{"formula": "BaCo2Ge2", "sg": "Fddd", "xc": "r2SCAN meta-GGA", "electron occupation of the 5p subshell per barium atom": 6.0, "barycentre of the filled part of the Ba 5p band referenced to the Fermi energy [eV]": -13.42, "electron occupation of the 3d subshell per cobalt atom": 8.0, "barycentre of the filled part of the Co 3d band referenced to the Fermi energy [eV]": -1.91, "electron occupation of the 4s subshell per germanium atom": 1.6, "barycentre of the filled part of the Ge 4s band referenced to the Fermi energy [eV]": -8.87}